formula, symmetry, functional, ΔE (vs. Pbcm phase) [meV/atom]
PbO, Fm-3m, rev-vdW-DF2, 142.8